1. amorphous InGaZnO4 of low density (5.53 g/cm³), O atom (of a hydroxyl; neighbours Zn at 1.94 Å (which has 4 O), Zn at 2.12 Å (4 O), In at 2.32 Å (5 O); H at 0.995 Å; 0.99 Å from the defect) at interstitial H (charge -1; as a hydroxyl; nearest metals Zn at 2.3 Å, Zn at 2.4 Å, Ga at 3.0 Å, In at 3.0 Å and Zn at 3.0 Å): r2SCAN ΔSCF (remark: a learned potential made the glass; metals trap two of the electrons, and in HSE06 such forms are almost never as stable as charge +1; includes a lasting rearrangement of the glass; without the cell's charged background, about 0.2 eV higher per unit of positive charge) core-level O 1s binding-energy shift (relative to its element's mean in the defect-free film) 0.58 eV